Calculated properties

r2SCAN predicts that an O atom (bonded to 2 In, 1 Ga and 1 Zn; to 2 In and 2 Zn without the defect; 3.36 Å from the defect) at an O vacancy holding two H (charge +2; as one H on metal and a hydroxyl; the missing O was bonded to 1 In, 1 Ga and 2 Zn; nearest metals Ga at 1.9 Å, Zn at 2.1 Å, Zn at 2.5 Å, In at 2.6 Å and Ga at 3.5 Å) in InGaZnO$_4$ quenched into the amorphous state at 3 K ps⁻¹ (remark: not checked against measurements; a learned potential made the glass; includes a lasting rearrangement of the glass; without the cell's charged background, about 0.2 eV higher per unit of positive charge; with the core hole its sign may differ) has an initial-state oxygen 1s core-electron binding energy minus its mean value in the film without defects of 0.25 eV and an initial-state O 1s core-level binding energy shift relative to the same atom in the defect-free structure of 0.50 eV.